Calculated properties

crystal	system	theory	remark	E⁰ vs. standard hydrogen electrode [V]
reduction [TiOCl3(H2O)2]⁻ + e⁻ → [TiCl3(OH)2(H2O)]²⁻ in water	-	PBE0-D3(BJ)/SMD//B3LYP-D4 with no outer waters and a literature proton hydration energy	the same calculation in ωB97M-V/SMD missed its lab check; the method's mean absolute error on like measurements is 0.38 V	-0.82
half-cell reaction [TeO2F3(OH)]²⁻(aq) + 2 H⁺(aq) + 2 e⁻ ⇌ [TeOF3(OH)]²⁻(aq) + H2O in water	-	r²SCAN-D4/SMD//B3LYP-D4 with 12 explicit outer waters	the method's mean absolute error on like measurements is 0.30 V	1.01
the aqueous half-reaction [WOCl(OH)2(H2O)2] + e⁻ ⇌ [WCl(OH)4(H2O)]⁻	-	ωB97M-V/SMD//B3LYP-D4 with 12 explicit outer waters	the method's mean absolute error on like measurements is 0.19 V	-0.91
one-electron reduction of [WO2F2(H2O)2] in water, yielding [WOF2(OH)2]⁻ plus free H2O	-	r²SCAN-D4/SMD//B3LYP-D4 with 12 explicit outer waters	the method's mean absolute error on like measurements is 0.30 V	-0.99
aqueous half-reaction [WOF2(OH)2]⁻ + H2O + e⁻ ⇌ [WF2(OH)4]²⁻	-	PBE0-D3(BJ)/SMD//B3LYP-D4 with no outer waters and a literature proton hydration energy	the same calculation in ωB97M-V/SMD missed its lab check; the method's mean absolute error on like measurements is 0.38 V	-1.87
aqueous half-reaction [Cu(C8H4O4)(H2O)5] + e⁻ ⇌ [Cu(C8H4O4)(H2O)2]⁻ + 3 H2O	ligand, in any protonation state: phthalate	ωB97M-V/C-PCM//B3LYP-D4 with no outer waters and a literature proton hydration energy	the same calculation in ωB97M-V/SMD missed its lab check	0.24
aqueous half-reaction [WO3F(OH)]²⁻ + H2O + e⁻ ⇌ [WO2F(OH)3]³⁻	-	LC-ωPBE-D3(BJ)/SMD//B3LYP-D4 with no outer waters and a literature proton hydration energy	the same calculation in ωB97M-V/SMD missed its lab check; the method's mean absolute error on like measurements is 0.44 V	-2.34
aqueous [WOF4(OH)]⁻/[WOF4(OH)]²⁻ couple	-	PBE0-D3(BJ)/SMD//B3LYP-D4 with 12 explicit outer waters	the method's mean absolute error on like measurements is 0.19 V	-0.29